Computed values

formula, symmetry, theory, result
CdMnGa4S8, P-4, DFT (r2SCAN), field gradient Vzz (Cd) 3.34 ×10²¹ V/m²; field gradient's asymmetry (Cd) 0.00; field gradient Vzz (Mn) 2.53 ×10²¹ V/m²; field gradient's asymmetry (Mn) 0.00; quadrupole coupling size (Mn) 20.2 MHz; highest NQR line (Mn) 6.05 MHz
Zn2AsBr, I-42d, r2SCAN+rVV10, field gradient Vzz (Zn) -13.0 ×10²¹ V/m²; field gradient's asymmetry (Zn) 0.30; quadrupole coupling size (Zn) 38.4 MHz; highest NQR line (Zn) 11.3 MHz; field gradient Vzz (As) 0.131 ×10²¹ V/m²; field gradient's asymmetry (As) 0.00
Fe2Ni5Rh5, C2/m, DFT (r2SCAN), field gradient Vzz (Fe) -2.01 ×10²¹ V/m²; field gradient's asymmetry (Fe) 0.53
V5WAl2, Pbam, DFT (r2SCAN), field gradient Vzz (W) 11.5 ×10²¹ V/m²; field gradient's asymmetry (W) 0.40; field gradient Vzz (Al) 0.44 ×10²¹ V/m²; field gradient's asymmetry (Al) 0.74; quadrupole coupling size (Al) 1.58 MHz; highest NQR line (Al) 0.436 MHz